First-principles data

When O vacancy close to the Al$_{0.25}$Ga$_{0.75}$N(0001)/Al$_2$O$_3$ interface (depth 1.1 Å in the amorphous Al$_2$O$_3$ from interface 1 (Ga-polar (0001) Al$_{0.25}$Ga$_{0.75}$N/a-Al$_2$O$_3$), site with 2 Al and 1 Ga neighbours) is calculated with DFT-r2SCAN (remark: one site in one model; a lower structure may be missing; the same calculation in HSE06 missed its lab check), the effective correlation energy U (charge +1) is 0.08 eV.
When a $\mathrm{Ta_{Al}}$ center in ordered In$_{0.75}$Al$_{0.25}$As (P$\bar{4}$3m) (ordered alloy) is calculated with r²SCAN+rVV10 with HSE06 band edges (remark: spin-orbit coupling matters here, and is left out; less sure for a partly filled d or f shell), the transition level above valence band (+2/+1) is 0.53 eV, the transition level below conduction band (+2/+1) is 0.50 eV, the transition level above valence band (+1/0) is 0.83 eV and the transition level below conduction band (+1/0) is 0.21 eV.
We ran ωB97M-V//r²SCAN+rVV10 on the reaction O-[C4H12NSi]* + HfCl4 → O-HfCl3* + [C4H12NSi]Cl at a full inhibitor layer of bis(dimethylamino)dimethylsilane (bound by SiMe2(NMe2)2 + H* → SiC4H12N* + C2H7N; 2.0 per nm²), less one molecule per cell, on β-Si3N4(0001) with 6.0 OH and 6.0 NH per nm² (1.50 nm² cell) (remark: not checked against measurements; the slab has a lower form) and found that its transition-state energy (relative to the separated reactants) is 1.72 eV, its activation barrier (from the adsorbed state) is 3.48 eV, its reaction energy (from the separated reactants to the adsorbed products) is -0.45 eV and its reaction energy (from the separated reactants to the separated products) is 0.49 eV.
We ran HISS on a Si dangling bond (backed by three N) near the interface of SiO2 on Si3N4 (6.8 Å deep in a-Si$_3$N$_4$, measured from interface 1) (remark: one site in one model; shallow levels aren't counted; a lower state of another sort isn't counted) and found that its stable charge with the Fermi level at the VBM of amorphous Si3N4 is 1 e and its stable charge with the Fermi level at the CBM of amorphous Si3N4 is -1 e.
When the reaction CH3S* + H* → MeSH at a full inhibitor layer of methanethiol (bound by MeSH + OH* → CH3S* + H2O; 4.5 per nm²) on amorphous Al$_2$O$_3$ with 7.2 OH/nm² (supercell area of 1.11 nm²) is calculated with rev-vdW-DF2//r²SCAN+rVV10 (remark: r2SCAN+rVV10 missed its lab check on layers' densities and losses; an unconfirmed saddle; one patch of a glass that a learned potential made; the slab has a lower form), the activation barrier is 0.90 eV.
We ran r²SCAN-D4//ωB97X-D3(BJ) on gaseous Ni(HCOO)Cp (remark: the singlet is spin-contaminated, so the true gap may be twice this) and found that its energy of the singlet relative to the triplet is 15.6 kJ/mol.
We ran r²SCAN+rVV10 on Si(nPr)Cl3 adsorbed on hydroxylated monoclinic ZrO2(-111), with 4.5 bridging OH per nm² (molecular adsorbate, areal density 0.75 nm⁻²) (remark: partly dissociated, with a bond stretched by over 18%; at best metastable, as a reacted form is lower in r2SCAN+rVV10; a bond of the surface opens) and found that its net Bader charge on the adsorbate is 0.09 e and its vacuum level shift on adsorption is 0.41 eV.
When a $\mathrm{Ga_{Hf}}$ center in ordered Hf$_{0.5}$Zr$_{0.5}$O$_2$ (Pc) (net magnetization 1 μB (q = -2), 0 μB (q = -3)) is calculated with DFT-HSE06 (remark: one charge is never the lowest (negative U); the same atoms are lower as another defect; the host also self-traps holes; such energies were too low in their lab check), the vertical emission energy if radiative (hole capture at charge -3) is 3.78 eV.
We ran HSE06-D3(BJ)//r²SCAN+rVV10 on TiCl4 adsorbed on methylated amorphous SiO2 (a model of SiOCH), with 2.8 Si-CH3 and 1.4 OH per nm² (1.45 nm² cell) (remark: not checked against measurements; one patch of a glass that a learned potential made; the slab may have a lower form) and found that its molecular adsorption energy (negative if bound) is -0.70 eV.
We ran RPBE on diffusion of the Sc vacancy along the coincidence interface of Al3Sc(111) with Ti-terminated TiN(111) (1:4 heterointerface supercell, azimuthal angle 0°, misfit strain of -3.4% and -3.4% accommodated in TiN) (remark: the same calculation in r2SCAN missed its lab check; an idealized interface) and found that its segregation energy from the same defect in bulk Al3Sc (negative if bound) is 0.14 eV.
When the oxidation of the Ge–Si linkage in the SiGe model compound Ge(SiH$_3$)(OH)$_2$–SiH$_3$ with AcOOH in H2O (multistep oxidation in 1 M etchant with 3 extra explicit solvent waters) is calculated with PBE0-D3(BJ)/SMD//B3LYP-D4 (remark: this method missed its lab check), the Gibbs energy of the reactant complex relative to the separated reactants (25 °C) is 13.7 kJ/mol, the Gibbs energy of the first transition state relative to the separated reactants (Ge-O forms and 3 H transfers, 25 °C) is 63.0 kJ/mol, the Gibbs energy of the first intermediate relative to the separated reactants (adduct, 25 °C) is 29.0 kJ/mol, the Gibbs energy of the second transition state relative to the separated reactants (Si-O forms and Ge-O breaks, 25 °C) is 73.5 kJ/mol, the Gibbs energy of the second intermediate relative to the separated reactants (with the bond whole, 25 °C) is 58.5 kJ/mol and the Gibbs energy of the third transition state relative to the separated reactants (Ge-O forms, Ge-Si breaks, O-O breaks and 2 H transfers, 25 °C) is 68.6 kJ/mol.
When a free-standing 0.63 nm thick (100) film of W (Im-3m) (4 atomic layers, 300 K, current along [001]) is calculated with PBEsol + non-self-consistent spin-orbit coupling on rescaled r²SCAN geometries (remark: not checked against measurements; functionals differ widely on its moments), the ballistic conductance per width is 7.76 G₀/nm, the ballistic conductance per cross-sectional area is 0.952 ×10¹⁵ S/m², the ratio to the bulk's ballistic conductance per area is 1.07 and the ratio to the bulk's conductivity (at the same constant relaxation time) is 0.437.